Simulation summary

[r2SCAN meta-GGA] Ti2O3(C2O4) (space group P2/m): electronic permittivity = 3.85
[r2SCAN meta-GGA] monoclinic Cd₂ZnTeO₆ (space group P2₁/c): electronic permittivity = 4.47
[r2SCAN meta-GGA] trigonal RbZn₂Cl₅ (space group P31m): electronic permittivity = 2.80
[r2SCAN meta-GGA] tetragonal PbLa₂S₄ (space group I4̄2d): electronic permittivity = 8.30, lowest optical vibration = 32 cm⁻¹, highest vibration at Γ, with the longitudinal shift = 291 cm⁻¹